With r2SCAN, we obtain for the (100) surface plane of AgPdF6 [P-1, triclinic] (terminated by F over 2 F) an outer atoms move out from slab middle (F) of -0.05 Å.
With r2SCAN+rVV10, we obtain for the (0001) surface plane of BiSiTe3 [P-31m, trigonal] (terminated by 3 Te over Si) an outer atoms move out from slab middle (Te) of 0.01 Å.
Calculations on the (101) surface plane of RbGdTe4 [P4/nbm, tetragonal] (terminated by Te over Te and RbGd) with r2SCAN+rVV10 yield an outer atoms move out from slab middle (Te) of -0.16 Å.
Calculations on the (10-11) surface of TlSbTe2 [R-3m] (ending in half a plane of Sb over Te) with r2SCAN+rVV10 yield an outer atoms move out from slab middle (Sb) of -0.45 Å.
Calculations on the (10-11) surface of Zr5C3N2 [R-3m] (ending in half a plane of Zr over N, Zr and C) with r2SCAN yield an outer atoms move out from slab middle (Zr) of -0.12 Å.
With r2SCAN, we obtain for the (001) surface plane of Ag2CuP4O12 [C2/c, monoclinic] (terminated by Ag (out of AgPO2) over O, O, P, O, PO2 (out of AgPO2), CuO2 and AgPO2) an outer atoms move out from slab middle (Ag) of -0.76 Å.
Calculations on the (101) surface plane of SmCoGa5 [P4/mmm, tetragonal] (terminated by a half layer of Sm over Ga) with r2SCAN yield an outer atoms move out from slab middle (Sm) of -0.03 Å.
Calculations on the (110) surface plane of TiVF6 [Fm-3m, cubic] (terminated by 2 F over TiVF2) with r2SCAN+U yield an outer atoms move out from slab middle (F) of -0.03 Å.
Calculations on the (01-12) surface plane of CaMg2Ag2Sn2 [R-3m, rhombohedral] (terminated by a half layer of Ca over Ag) with r2SCAN yield an outer atoms move out from slab middle (Ca) of -0.62 Å.
With r2SCAN, we obtain for the (100) surface plane of Nb6Ni16Si7 [Fm-3m, cubic] (terminated by a half layer of Si over Nb) an outer atoms move out from slab middle (Si) of -0.25 Å.
With r2SCAN, we obtain for the (100) surface plane of Ba4Ir3O10 [P21/c, monoclinic] (terminated by O over Ba and IrO) an outer atoms move out from slab middle (O) of -0.01 Å.
Calculations on the (0001) surface plane of V2CAs MAX phase (terminated by a half layer of As over V) with r2SCAN yield an outer atoms move out from slab middle (As) of 0.03 Å.
With r2SCAN, we obtain for the (010) surface plane of double perovskite Sr2LuIrO6 (terminated by O over O) an outer atoms move out from slab middle (O) of -0.26 Å.
With r2SCAN+rVV10, we obtain for the (01-1) surface plane of C7H7NO5U [P-1, triclinic] (terminated by H (out of CH) over H, C, a half layer of C, H, C, O, C (out of CH) and HN) an outer atoms move out from slab middle (H) of 0.14 Å.
With r2SCAN+U, we obtain for the (101) surface plane of Cs2KCoF6 [Immm, orthorhombic] (terminated by a half layer of K over Cs) an outer atoms move out from slab middle (K) of -0.10 Å.
With r2SCAN+rVV10, we obtain for the (011) surface of CsTmCdTe3 [Cmcm] (ending in Cd over Te) an outer atoms move out from slab middle (Cd) of -0.29 Å.
With r2SCAN+U, we obtain for the (111) surface plane of ferrous oxide (FeO) [C2/m, monoclinic] (terminated by FeO over FeO) an outer atoms move out from slab middle (Fe) of -0.13 Å and an outer atoms move out from slab middle (O) of -0.09 Å.
With r2SCAN, we obtain for the (110) surface of Cr5Si3 [I4/mcm] (ending in half a plane of Si over 2 Cr) an outer atoms move out from slab middle (Si) of 0.13 Å.
Calculations on the (100) surface plane of C15b Laves phase MgCu4Sn (terminated by a half layer of Mg over 2 Cu) with r2SCAN yield an outer atoms move out from slab middle (Mg) of -0.40 Å.
With r2SCAN, we obtain for the (111) surface of Zr2TiAl [Fm-3m] (ending in half a plane of Al over Zr) an outer atoms move out from slab middle (Al) of -0.40 Å.
Calculations on the (100) surface plane of TbZn3 [Pnma, orthorhombic] (terminated by TbZn over Zn) with r2SCAN yield an outer atoms move out from slab middle (Zn) of -0.12 Å and an outer atoms move out from slab middle (Tb) of -0.18 Å.
With r2SCAN+U, we obtain for the (010) surface plane of Na5MnO4 [Pmn21, orthorhombic] (terminated by 2 Na over Na) an outer atoms move out from slab middle (Na) of -0.09 Å.
Calculations on the (100) surface plane of Na3CoO3 [P-1, triclinic] (terminated by Na over Na and 2 O) with r2SCAN+U yield an outer atoms move out from slab middle (Na) of -0.19 Å.
Calculations on the (001) surface plane of Ba3IrO5 [Immm, orthorhombic] (terminated by Ba over 2 O) with r2SCAN yield an outer atoms move out from slab middle (Ba) of -0.15 Å.
Calculations on the (011) surface plane of BaGdAuSe3 [Cmcm, orthorhombic] (terminated by Au over Se) with r2SCAN+rVV10 yield an outer atoms move out from slab middle (Au) of -0.47 Å.
With r2SCAN+rVV10, we obtain for the (001) surface plane of iodosyl sulfate (SI2O6) [C2/c, monoclinic] (terminated by O over 2 O) an outer atoms move out from slab middle (O) of 0.00 Å.
Calculations on the (010) surface plane of wurtz-stannite Cu2HgSiS4 (terminated by 2 S over 2 Cu) with r2SCAN yield an outer atoms move out from slab middle (S) of 0.04 Å.
Calculations on the (100) surface plane of selenium(IV) oxide (SeO2) [P42/mbc, tetragonal] (terminated by O over SeO2) with r2SCAN+rVV10 yield an outer atoms move out from slab middle (O) of 0.11 Å.
Calculations on the (10-110) surface of GeAs2Te4 [R-3m] (ending in Te over As) with r2SCAN+rVV10 yield an outer atoms move out from slab middle (Te) of -0.07 Å.
Calculations on the (001) surface plane of La3AsO3 [C2/m, monoclinic] (terminated by O over La) with r2SCAN yield an outer atoms move out from slab middle (O) of -0.70 Å.
With r2SCAN+rVV10, we obtain for the (111) surface plane of rock-salt yttrium monotelluride (terminated by a half layer of Y over Te) an outer atoms move out from slab middle (Y) of -0.47 Å.
With r2SCAN+rVV10, we obtain for the (100) surface plane of Nd7S6Cl9 [P2/c, monoclinic] (terminated by a half layer of Cl over Cl and Nd) an outer atoms move out from slab middle (Cl) of -0.08 Å.